DFT results

LAK on r²SCAN geometries predicts that an In atom (bonded to 5 O at 2.11 to 2.31 Å) in amorphous In-Ga mixed oxide with a molar In-to-Ga ratio of 1:2 (defect-free quenched configuration #6) (remark: such values missed their lab check, which had only other elements; a learned potential made the glass) has a quadrupole coupling C_Q of ¹¹⁵In of 333 MHz. DFT (r2SCAN) gives an In atom (bonded to 5 O; to 6 O without the defect; 3.33 Å from the defect) at an O vacancy (charge +2; the missing O was bonded to 3 In; nearest metals In at 1.8 Å, In at 2.1 Å, In at 2.5 Å, In at 3.3 Å and Ga at 3.3 Å) in amorphous In-Ga mixed oxide with a molar In-to-Ga ratio of 2:1 (remark: such values missed their lab check, which had only other elements; a learned potential made the glass; includes a lasting rearrangement of the glass) a quadrupole coupling C_Q of ¹¹⁵In of -177 MHz and a field-gradient asymmetry η of 0.61. HSE06 on r²SCAN geometries predicts that an In atom (bonded to 5 O; 2.58 Å from the defect) at interstitial H (charge +1; as a hydroxyl; nearest metals In at 2.6 Å, In at 2.6 Å, Zn at 2.7 Å, In at 2.8 Å and In at 3.3 Å) in a-In–Ga–Zn–O with cation ratio In:Ga:Zn = 10:1:1 (remark: such values missed their lab check, which had only other elements; a learned potential made the glass) has a quadrupole coupling C_Q of ¹¹⁵In of 257 MHz. HSE06 on r²SCAN geometries gives an In atom (bonded to 5 O; to 6 O without the defect; 1.93 Å from the defect) at an O vacancy with one H 3.3 Å away (charge -1; as H on metal; the missing O was bonded to 3 In and 1 Zn; the metals nearest to the vacant site are In at 1.8 Å, In at 1.9 Å, In at 2.0 Å, In at 3.4 Å and In at 3.5 Å) in amorphous In-Zn oxide (In:Zn = 2:1) (remark: such values missed their lab check, which had only other elements; a learned potential made the glass; metals trap two of the electrons, and in HSE06 such forms are almost never as stable as charge +1) a quadrupole coupling C_Q of ¹¹⁵In of 160 MHz. LAK on r²SCAN geometries gives an In atom (bonded to 6 O at 2.11 to 2.38 Å) in amorphous In-Zn mixed oxide with a molar In-to-Zn ratio of 5:1 (defect-free quenched configuration #5) (remark: such values missed their lab check, which had only other elements; a learned potential made the glass) a quadrupole coupling C_Q of ¹¹⁵In of 159 MHz. HSE06 on r²SCAN geometries gives an In atom (neighbours O at 2.13, 2.16, 2.18 and 2.19 Å; H at 1.78 Å; nearest metal Zn at 3.13 Å; 1.78 Å from the defect) at interstitial H (charge -1; as H on metal; nearest metals In at 1.8 Å, Zn at 2.5 Å, Ga at 2.9 Å, In at 3.1 Å and Ga at 3.1 Å) in a-InGaZnO$_{4}$ (cooling rate 3 K/ps) (remark: such values missed their lab check, which had only other elements; a learned potential made the glass; usually not the lowest form at this charge; includes a lasting rearrangement of the glass; the sign means little, as η is near 1) a quadrupole coupling C_Q of ¹¹⁵In of 407 MHz and a field-gradient asymmetry η of 0.94. DFT (r2SCAN) gives an In atom (bonded to 5 O; 2.78 Å from the defect) at interstitial H (charge +1; as a hydroxyl; nearest metals Zn at 2.5 Å, Zn at 2.5 Å, In at 2.6 Å, In at 2.7 Å and In at 2.8 Å) in amorphous In-Ga-Zn oxide (In:Ga:Zn = 1:3:2) (remark: such values missed their lab check, which had only other elements; a learned potential made the glass) a quadrupole coupling C_Q of ¹¹⁵In of 216 MHz and a field-gradient asymmetry η of 0.14. LAK on r²SCAN geometries predicts that an In atom (bonded to 5 O; 3.97 Å from the defect) at interstitial H (charge -1; as a hydroxyl; nearest metals Ga at 2.4 Å, In at 2.8 Å, In at 3.0 Å, In at 3.2 Å and Ga at 3.2 Å) in a-In–Ga–Zn–O with cation ratio In:Ga:Zn = 3:2:1 (remark: such values missed their lab check, which had only other elements; a learned potential made the glass; it may ionize in a larger cell; metals trap two of the electrons, and in HSE06 such forms are almost never as stable as charge +1; includes a lasting rearrangement of the glass) has a quadrupole coupling C_Q of ¹¹⁵In of 219 MHz. LAK on r²SCAN geometries gives an In atom (neighbours O at 2.09, 2.11, 2.16 and 2.25 Å; H at 1.77 Å; nearest metal In at 3.21 Å; 1.77 Å from the defect) at interstitial H (charge -1; as H on metal; nearest metals In at 1.8 Å, Zn at 2.0 Å, In at 2.6 Å, Ga at 3.0 Å and Ga at 3.2 Å) in amorphous In-Ga-Zn oxide (In:Ga:Zn = 4:1:1) (remark: such values missed their lab check, which had only other elements; a learned potential made the glass; usually not the lowest form at this charge) a quadrupole coupling C_Q of ¹¹⁵In of -350 MHz and a field-gradient asymmetry η of 0.82. HSE06 on r²SCAN geometries gives an In atom (bonded to 5 O; 3.84 Å from the defect) at an O vacancy (charge +2; the missing O was bonded to 3 Ga; nearest metals Ga at 1.7 Å, Ga at 2.1 Å, Ga at 2.2 Å, Ga at 2.5 Å and Ga at 3.3 Å) in amorphous In-Ga oxide (In:Ga = 1:5) (remark: such values missed their lab check, which had only other elements; a learned potential made the glass) a quadrupole coupling C_Q of ¹¹⁵In of -277 MHz. LAK on r²SCAN geometries gives an In atom (bonded to 4 O; to 5 O without the defect; 2.61 Å from the defect) at an O vacancy holding two H (charge +2; as one H on metal and a hydroxyl; the missing O was bonded to 1 In, 1 Ga and 2 Zn; nearest metals Ga at 1.9 Å, Zn at 2.0 Å, In at 2.6 Å, Ga at 3.3 Å and Zn at 3.5 Å) in amorphous In-Ga-Zn oxide (In:Ga:Zn = 1:1:4) (remark: such values missed their lab check, which had only other elements; a learned potential made the glass; the structure isn't a minimum in HSE06) a quadrupole coupling C_Q of ¹¹⁵In of 297 MHz. HSE06 on r²SCAN geometries predicts that an In atom (bonded to 5 O; 2.87 Å from the defect) at interstitial H (charge +1; as a hydroxyl; nearest metals In at 2.6 Å, In at 2.7 Å, In at 2.8 Å, In at 2.9 Å and In at 2.9 Å) in amorphous In$_{2}$O$_{3}$ (remark: such values missed their lab check, which had only other elements; a learned potential made the glass) has a quadrupole coupling C_Q of ¹¹⁵In of 361 MHz. HSE06 on r²SCAN geometries gives an In atom (bonded to 6 O; 3.57 Å from the defect) at interstitial H (charge -1; as H on metal; nearest metals In at 2.0 Å, In at 2.0 Å, Zn at 2.6 Å, Zn at 3.0 Å and Ga at 3.2 Å) in a-In–Ga–Zn–O with cation ratio In:Ga:Zn = 5:1:3 (remark: such values missed their lab check, which had only other elements; a learned potential made the glass; usually not the lowest form at this charge; the sign means little, as η is near 1) a quadrupole coupling C_Q of ¹¹⁵In of 144 MHz. DFT (r2SCAN) gives an In atom (bonded to 5 O; 2.77 Å from the defect) at interstitial H (charge -1; as a hydroxyl; nearest metals Ga at 2.3 Å, In at 2.6 Å, In at 2.8 Å, In at 2.8 Å and Ga at 3.0 Å) in amorphous In-Ga-Zn oxide (In:Ga:Zn = 3:1:2) (remark: such values missed their lab check, which had only other elements; a learned potential made the glass; it may ionize in a larger cell; metals trap two of the electrons, and in HSE06 such forms are almost never as stable as charge +1) a quadrupole coupling C_Q of ¹¹⁵In of 106 MHz and a field-gradient asymmetry η of 0.80. DFT (r2SCAN) predicts that an In atom (bonded to 6 O; 3.78 Å from the defect) at an O vacancy holding one H (charge +1; as H on metal; the missing O was bonded to 2 In and 2 Ga; nearest metals In at 2.1 Å, Ga at 2.2 Å, Ga at 2.4 Å, In at 2.5 Å and Zn at 2.9 Å) in a-In–Ga–Zn–O with cation ratio In:Ga:Zn = 2:3:1 (remark: such values missed their lab check, which had only other elements; a learned potential made the glass) has a quadrupole coupling C_Q of ¹¹⁵In of -132 MHz and a field-gradient asymmetry η of 0.57. HSE06 on r²SCAN geometries gives an In atom (bonded to 6 O; 3.60 Å from the defect) at an O vacancy holding one H (charge +1; as H on metal; the missing O was bonded to 1 In, 2 Ga and 1 Zn; nearest metals Ga at 1.8 Å, Zn at 1.8 Å, In at 2.2 Å, Ga at 2.9 Å and In at 3.7 Å) in a-In–Ga–Zn–O with cation ratio In:Ga:Zn = 2:1:1 (remark: such values missed their lab check, which had only other elements; a learned potential made the glass) a quadrupole coupling C_Q of ¹¹⁵In of -161 MHz. HSE06 on r²SCAN geometries predicts that an In atom (bonded to 6 O; 3.93 Å from the defect) at an O vacancy (charge +2; the missing O was bonded to 3 In and 1 Ga; nearest metals In at 2.4 Å, In at 2.5 Å, Ga at 2.7 Å, In at 2.7 Å and Ga at 3.2 Å) in amorphous In-Ga mixed oxide with a molar In-to-Ga ratio of 1:1 (remark: such values missed their lab check, which had only other elements; a learned potential made the glass; the structure isn't a minimum in HSE06) has a quadrupole coupling C_Q of ¹¹⁵In of 129 MHz. r²SCAN with semicore states predicts that an In atom (bonded to 6 O at 2.11 to 2.55 Å) in amorphous In-Zn oxide (In:Zn = 1:3) (defect-free, quenched sample 7) (remark: such values missed their lab check, which had only other elements; a learned potential made the glass) has a quadrupole coupling C_Q of ¹¹⁵In of 332 MHz. r²SCAN with semicore states predicts that an In atom (bonded to 5 O at 2.04 to 2.20 Å) in amorphous In-Ga mixed oxide with a molar In-to-Ga ratio of 3:1 (defect-free quenched configuration #6) (remark: such values missed their lab check, which had only other elements; a learned potential made the glass) has a quadrupole coupling C_Q of ¹¹⁵In of 308 MHz. HSE06 on r²SCAN geometries gives an In atom (bonded to 5 O; 3.44 Å from the defect) at interstitial H (charge +1; as a hydroxyl; nearest metals In at 2.4 Å, Zn at 2.6 Å, In at 2.6 Å, In at 2.9 Å and Ga at 3.0 Å) in a-In–Ga–Zn–O with cation ratio In:Ga:Zn = 3:1:1 (remark: such values missed their lab check, which had only other elements; a learned potential made the glass) a quadrupole coupling C_Q of ¹¹⁵In of -322 MHz. LAK on r²SCAN geometries predicts that an In atom (bonded to 6 O; 3.58 Å from the defect) at an O vacancy (charge 0; the missing O was bonded to 1 In and 2 Ga; nearest metals Ga at 1.3 Å, In at 1.9 Å, Ga at 2.0 Å, Zn at 3.3 Å and Ga at 3.4 Å) in amorphous In-Ga-Zn oxide (In:Ga:Zn = 1:4:1) (remark: such values missed their lab check, which had only other elements; a learned potential made the glass) has a quadrupole coupling C_Q of ¹¹⁵In of 173 MHz. DFT (r2SCAN) gives an In atom (bonded to 6 O; 3.97 Å from the defect) at an O vacancy (charge +2; the missing O was bonded to 2 Ga and 1 Zn; nearest metals Ga at 2.0 Å, Zn at 2.5 Å, Zn at 3.1 Å, Ga at 3.2 Å and Zn at 3.4 Å) in amorphous In-Ga-Zn oxide (In:Ga:Zn = 1:3:6) (remark: such values missed their lab check, which had only other elements; a learned potential made the glass; includes a lasting rearrangement of the glass) a quadrupole coupling C_Q of ¹¹⁵In of 155 MHz and a field-gradient asymmetry η of 0.32. HSE06 on r²SCAN geometries gives an In atom (bonded to 5 O; 3.05 Å from the defect) at an O vacancy holding two H (charge 0; as two H on metals; the missing O was bonded to 2 In and 2 Zn; nearest metals Zn at 1.9 Å, In at 2.2 Å, In at 2.5 Å, Zn at 2.7 Å and Zn at 3.6 Å) in amorphous In-Zn mixed oxide with a molar In-to-Zn ratio of 1:5 (remark: such values missed their lab check, which had only other elements; a learned potential made the glass) a quadrupole coupling C_Q of ¹¹⁵In of 368 MHz. LAK on r²SCAN geometries predicts that an In atom (bonded to 6 O at 2.12 to 2.26 Å) in amorphous In-Zn oxide (In:Zn = 1:2) (defect-free, quenched sample 7) (remark: such values missed their lab check, which had only other elements; a learned potential made the glass) has a quadrupole coupling C_Q of ¹¹⁵In of -174 MHz. LAK on r²SCAN geometries predicts that an In atom (bonded to 6 O; 2.45 Å from the defect) at interstitial H (charge +1; as a hydroxyl; nearest metals Zn at 2.4 Å, Ga at 2.4 Å, In at 2.4 Å, Zn at 2.6 Å and In at 2.7 Å) in amorphous In-Ga-Zn oxide (In:Ga:Zn = 2:1:3) (remark: such values missed their lab check, which had only other elements; a learned potential made the glass; includes a lasting rearrangement of the glass) has a quadrupole coupling C_Q of ¹¹⁵In of -182 MHz.